DFT results

r2SCAN meta-GGA predicts that Ni2PtP (space group Cmcm) has a states at the Fermi level of 0.38 per eV per atom.

r2SCAN meta-GGA predicts that Ca3Zn2In2 (space group Cmmm, #65) has a states at the Fermi level of 0.47 per eV per atom.

r2SCAN meta-GGA predicts that Ca3MgIn (space group Cmcm) has a states at the Fermi level of 0.58 per eV per atom.

r2SCAN meta-GGA gives ZrRhCu4 (space group F-43m, #216) a states at the Fermi level of 0.73 per eV per atom.

r2SCAN meta-GGA predicts that Co2GaGe2 (space group C2/c, #15) has a states at the Fermi level of 0.28 per eV per atom.

r2SCAN meta-GGA gives Ca4Cu2Zn3 (space group C2/m, #12) a states at the Fermi level of 0.51 per eV per atom.

r2SCAN meta-GGA gives YTi2Si4 (space group Immm, #71) a states at the Fermi level of 0.47 per eV per atom.

r2SCAN+rVV10 predicts that Sr19In8N7 (space group Fm-3m, #225) has a states at the Fermi level of 0.19 per eV per atom.